First-principles data

LaGaWO6 (space group Pmmn) was studied in r2SCAN meta-GGA, where its volume equals 12.8 Å³ per atom. SnGeC (space group No. 2) was studied in r2SCAN meta-GGA, where its volume equals 22.2 Å³ per atom. Li6Ni2CuN3 (space group No. 12) was studied in r2SCAN meta-GGA, where its volume equals 10.6 Å³ per atom. Mg3B2N4 (space group I-4) was studied in r2SCAN meta-GGA, where its volume equals 12.8 Å³ per atom. Within r2SCAN meta-GGA, Cu2Cd2O5 (space group No. 13) is found to have a volume of 12.2 Å³ per atom. BiPd2ZrS6 (space group No. 11) was studied in r²SCAN+rVV10, where its volume equals 21.5 Å³ per atom. Within r2SCAN meta-GGA, NdAlBi2 (space group No. 98) is found to have a volume of 29.1 Å³ per atom. Ca2CoPd2Si (space group C2/m) was studied in DFT (PBEsol), where its volume equals 16.7 Å³ per atom. MgScSbO5 (space group No. 14) was studied in r²SCAN+rVV10, where its volume equals 10.7 Å³ per atom. Within r2SCAN meta-GGA, Al2TiO5 (aluminium titanate) (space group No. 15) is found to have a volume of 9.4 Å³ per atom. Within r2SCAN meta-GGA, BaZr4Si2 (space group No. 2) is found to have a volume of 26.1 Å³ per atom. In2HfO5 (space group No. 14) was studied in r2SCAN meta-GGA, where its volume equals 12.7 Å³ per atom.